DFT results

compound  case  functional  remark  interlayer spacing between the facing atomic planes [Å]
3R-stacked bilayer WS2 (AbA BcB)  at +4% biaxial strain, sites lettered from the bottom, anions in capitals  rev-vdW-DF2  not checked against measurements; sensitive to the choice of valence shells  2.997